Formula & Space group & System & Functional & Remark & Energy difference E − E(FM start) [meV per Fe atom] \\
\hline
Fe2YbGe2 & No. 139 & non-spin-polarized & PBEsol+SOC & doubtful: it includes the strain energy of another functional's geometry & -69.84 \\
Ga3InFe2Se8 & No. 5 & spins antiparallel between neighbouring (001) planes & DFT (r2SCAN) & doubtful: it includes the strain energy of another functional's geometry & 0.07 \\